hexagonal BaBr₂ [P6̄2m] by r2SCAN+rVV10 -> pressure dependence ∂νi/∂P of the highest-frequency vibration 6.6 cm-1/GPa, Grüneisen parameter of the highest-frequency mode 1.50, minimum mode Grüneisen parameter γ_min (ω ≥ 50 cm-1) 0.9, volumetric elastic modulus 33 GPa; vs lab value: BaBr2 (Pnma): bulk modulus = 38.6 GPa
IrCoSr₃O₆ [C2/c] by r2SCAN+U -> pressure dependence ∂νi/∂P of the highest-frequency vibration 4.2 cm-1/GPa, Grüneisen parameter of the highest-frequency mode 0.76, minimum mode Grüneisen parameter γ_min (ω ≥ 50 cm-1) 0.6, volumetric elastic modulus 118 GPa
ilmenite-type MnNiO₃ by r2SCAN+U -> pressure dependence ∂νi/∂P of the highest-frequency vibration 4.4 cm-1/GPa, Grüneisen parameter of the highest-frequency mode 1.35, minimum mode Grüneisen parameter γ_min (ω ≥ 50 cm-1) 0.77, volumetric elastic modulus 206 GPa
Sr3SnN [Pm-3m] by r2SCAN+rVV10 -> pressure dependence ∂νi/∂P of the highest-frequency vibration 7.6 cm-1/GPa, Grüneisen parameter of the highest-frequency mode 1.48, minimum mode Grüneisen parameter γ_min (ω ≥ 50 cm-1) 0.0, volumetric elastic modulus 47 GPa